First-principles data

harmonic transition-state theory on r²SCAN+rVV10//rev-vdW-DF2 gives the reaction Al(iPr-amd)(CH3)2* → Al(iPr-amd)(CH3)* + CH3* on Cu(111) (iPr-amd: N,N'-diisopropylacetamidinate) (remark: the same calculation in rev-vdW-DF2 missed its lab check on barriers) a log10 of the forward rate constant in s⁻¹ (200 °C) of 4.8, a log10 of the forward rate constant in s⁻¹ (300 °C) of 5.8, a log10 of the forward rate constant in s⁻¹ (400 °C) of 6.6, a log10 of the backward rate constant in s⁻¹ (300 °C, per site at unit coverages) of 3.8 and a log10 of the reaction probability per collision from the gas (300 °C) of -2.2. harmonic transition-state theory on RPBE//rev-vdW-DF2 predicts that SiBr2Cl2* → SiBr2Cl* + Cl* on the Mo/Si-terminated (110) surface of tetragonal MoSi2 (remark: the barrier may be too low, as DFT didn't follow the whole path) has a log10 of the forward rate constant in s⁻¹ (200 °C) of 9.0, a log10 of the forward rate constant in s⁻¹ (300 °C) of 9.6, a log10 of the forward rate constant in s⁻¹ (400 °C) of 10.1, a log10 of the backward rate constant in s⁻¹ (300 °C, per site at unit coverages) of 4.0 and a log10 of the reaction probability per collision from the gas (300 °C) of -1.1. harmonic transition-state theory on rev-vdW-DF2 gives the reaction Ru(EtCp)* + O* → Ru* + cyclo[C(CH2CH3)CHCH(O)CHCH]* on Ru(10-11) (remark: this method missed its lab check on barriers; the path may rise further; only an estimate, as no saddle converged) a log10 of the forward rate constant in s⁻¹ (200 °C, per site at unit coverages) of -9.5, a log10 of the forward rate constant in s⁻¹ (300 °C, per site at unit coverages) of -5.9, a log10 of the forward rate constant in s⁻¹ (400 °C, per site at unit coverages) of -3.3 and a log10 of the backward rate constant in s⁻¹ (300 °C, per site at unit coverages) of 4.6. harmonic transition-state theory on optB88-vdW//rev-vdW-DF2 gives the reaction CH2CHOH* → CH2COH* + H* on Ir(111) (remark: the same calculation in rev-vdW-DF2 missed its lab check on barriers) a log10 of the forward rate constant in s⁻¹ (200 °C) of 9.3, a log10 of the forward rate constant in s⁻¹ (300 °C) of 10.0, a log10 of the forward rate constant in s⁻¹ (400 °C) of 10.5, a log10 of the backward rate constant in s⁻¹ (300 °C, per site at unit coverages) of 5.3 and a log10 of the reaction probability per collision from the gas (300 °C) of 0.0.